Computed values

[hybrid DFT (HSE06)] Y₇Rh₃ (P6₃mc): N(E) within ~0.4 eV of EF = 0.848 states/eV per atom
[PBEsol+DMFT] powellite (CaMoO₄), Pd substitutional on Mo, site fraction 1/4: long-time d-shell moment in the paramagnet (maximum over sites) = 0.000 Bohr magnetons, largest instantaneous d-electron local moment = 1.287 Bohr magnetons
[DFT-PBEsol] YLuH₂O₂S₂ (Pm): cell volume per atom = 14.6 Å³/atom
[SOGGA] Sc3Zn4Si2 (P-62m), (10-10) surface, 5.6 Å film (remark: doubtful: it includes the strain energy of another functional's geometry): surface energy σ = 1.88 J/m^2
[DFT (r2SCAN)] ordered W₀.₂Mo₀.₈Rh (P4/mmm): formation energy = -0.18 eV atom⁻¹
[r2SCAN+rVV10] MoO₂Cl₂ (Cc), two-dimensional (2D) nanosheet, 2 ML: average nearest-neighbour interatomic distance = 1.949 Å, thickness t measured between outermost atomic centres = 11.37 Å, mean interlayer distance = 6.899 Å
[PBEsol+D3] InHS (P-1), neutral H vacancy, 24-atom cell, from the pure elements (remark: doubtful: it includes the strain energy of another functional's geometry): defect formation enthalpy ΔHf = 2.18 eV
[DFT (r2SCAN)] V₅Cr (P6₃/mmc), (10-10) slab, 4.3 Å slab: average nearest-neighbour interatomic distance = 2.261 Å, vertical distance between the film's topmost and bottommost nuclei = 2.499 Å, minimum atomic pair distance r_min = 2.117 Å
[hybrid DFT (HSE06)] CuAuO₂ (P6₃/mmc), (10-10) slab, 10.3 Å slab (remark: doubtful: it includes the strain energy of another functional's geometry): surface energy σ = 0.47 J/m^2
[DFT-PBEsol] Ag₅Ga₄ (I4/mmm), (100) slab, 9.9 Å slab: E_vac − EF = 4.23 eV
[DFT (r2SCAN)] MgPb₂SnS₄ (P-1), Zn substitutional on Mg, site fraction 1/4 (remark: doubtful: the result may have an error that comes from the set-up or the analysis): mean dopant–neighbour distance over the 6 closest atoms = 2.785 Å
[r2SCAN+D4] Ga6Te4SeS, neutral S-on-Te antisite (site 4 of 4) in a sheet, 60-atom cell, from the pure elements (remark: doubtful: it includes the strain energy of another functional's geometry): defect formation enthalpy ΔHf = -0.71 eV
[MACE-MPA-0 (machine-learned potential)] Mn2Fe2Co (R-3m): cell volume per atom = 11.2 Å³/atom
[DFT-PBEsol] Pt₄Ni₅PdCu₂ (I4mm): B0 = 227 GPa
[DFT (r2SCAN)] PdMoP₂ (P6₃/mmc), neutral vacancy on the P sublattice, simulation box of 32 atoms: N(E) within ~0.4 eV of EF = 0.369 states/eV per atom
[hybrid DFT (HSE06)] CsKS (P4/nmm), neutral vacancy on the K sublattice, pure-element reservoirs, 24-atom supercell (remark: doubtful: it includes the strain energy of another functional's geometry): defect formation enthalpy ΔHf = 2.87 eV